Computed values

Calculations on CsRbSr2I6 (P4/mmm) (at 2 GPa) with DFT (PBEsol) yield a unit-cell parameter a of 6.114 angstrom, a lattice constant c of 12.23 angstrom, a theoretical density of 4.197 g/cm^3 and an average nearest-neighbor distance ⟨dNN⟩ of 3.308 angstrom.
Calculations on cubic LaAlO3 (-3% biaxial strain in the (110) plane) with DFT (PBEsol) yield a theoretical density of 6.918 g/cm^3, an average nearest-neighbor distance ⟨dNN⟩ of 1.999 angstrom, a minimum first-shell distance around La of 2.587 angstrom, a maximum first-shell bond length around lanthanum of 2.713 angstrom and a strain component in the direction normal to (110) of 1.734 %. As measured, unstrained LaAlO3 (rhombohedral perovskite, R-3c) has a density of 6.51 g/cm³.